Simulation summary

crystal; space group; system; method; formation energy from the elements [eV/atom]
BaPd2Si2; I4/mmm; -; DFT (PBE); -0.66
Ta10O7; I4/mmm; -; DFT (PBE); -1.59
monoclinic cesium scandium chloride Cs3ScCl6; P21/c; -; r²SCAN+rVV10; -2.46
U5O13; P2/m; -; r²SCAN+rVV10; -3.36
orthorhombic cesium thorium oxide Cs2ThO3; Cmc21; -; r²SCAN+rVV10; -2.70
monoclinic MgB2O4; P21/c; -; DFT (r2SCAN); -2.71
cubic TiV2Mo intermetallic; F-43m; -; DFT (PBE); 0.00
rhombohedral strontium yttrium manganese oxide Sr5Y2Mn2O10; R-3m; -; r²SCAN+U; -3.03
orthorhombic cesium thallium iodide CsTl4I5; Cmcm; -; DFT (PBE); -0.83
TlFe(SO4)2; C2/m; -; DFT (r2SCAN); -1.50
tetragonal lithium calcium osmium nitride Li2CaOsN4; I-42m; -; DFT (PBE); -0.41
tetragonal thorium technetium ruthenium boride ThTc2Ru2B4; P42; without spin polarization; DFT (r2SCAN); -0.49